crystal & space group & system & theory & remark & typical nearest-neighbour Si–Si separation [Å] & typical separation of Si from its nearest Ti neighbour [Å] & typical nearest-neighbour Ti–Ti separation [Å] \\
\hline
TiSi & Pnma & chemical (antisite) disorder, long-range order parameter S = 0.50 (S = 1 fully ordered, S = 0 fully random), ferromagnetic starting moments & DFT-PBEsol & the lattice partly rebuilt itself on relaxing; a cell changed shape, which a film might not allow; relaxed without spin & 2.44 & 2.52 & 2.79 \\